Simulation summary

With transition-state theory on optB88-vdW//r²SCAN+rVV10, we obtain for the reaction Ir(MeCp)(chd) → Ir(chd)* + MeCp* (Ir(MeCp)(chd) = (1,3-cyclohexadiene)(methylcyclopentadienyl)iridium) on clean (111) surface of copper (0.88 nm² surface unit cell, gas-phase pressure of 10 Pa) (remark: r2SCAN+rVV10 missed its lab check on sticking probabilities; the product can fall back, so it assumes a further step that takes 1 s) a log10 of the net rate per site in s⁻¹ at 150 °C, ignoring competing reactions of -1.3, a log10 of the net rate per site in s⁻¹ at 250 °C, ignoring competing reactions of -2.4, a log10 of the net rate per site in s⁻¹ at 350 °C, ignoring competing reactions of -4.1 and a log10 of the net rate per site in s⁻¹ at 450 °C, ignoring competing reactions of -5.3.

With transition-state theory on rev-vdW-DF2//r²SCAN+rVV10, we obtain for the reaction N-H* + MoCl5 → N-MoCl4* + HCl at a full inhibitor layer of phenol (bound by phenol → C6H5O* + H*; 1.7 per nm²), less one molecule per cell, on a-Si3N4 with 4.3 NH2/nm² and 4.3 NH/nm² (1.16 nm² surface unit cell, gas-phase pressure of 10 Pa) (remark: not checked against measurements; its edge-sharing tetrahedra may be unusually reactive; its electronic state is in doubt; one patch of a glass that a learned potential made; the slab has a lower form; with estimated vibrations) a log10 of the net rate per site in s⁻¹ at 250 °C, ignoring competing reactions of 4.0, a log10 of the net rate per site in s⁻¹ at 400 °C, ignoring competing reactions of 3.1 and a log10 of the net rate per site in s⁻¹ at 550 °C, ignoring competing reactions of 2.2.